DFT results

At the r2SCAN on HSE06 geometries level, a pair made of Mg substituting for Si and the H interstitial in 4H-silicon carbide (4H polytype, charge +1, spin 1, on the quasi-cubic site of Si, about Cs symmetry, nucleus: C with 3 Si at 1.85 to 1.86 Å and 1 Mg at 2.16 Å, 3.39 Å from the atom with the most spin) (remark: in a test radical the isotropic part was over 25% off the all-electron value) shows a ¹³C isotropic hyperfine parameter a_iso of 25.0 MHz and an axial component b of the carbon-13 hyperfine tensor (A∥ = a + 2b) of 14.9 MHz.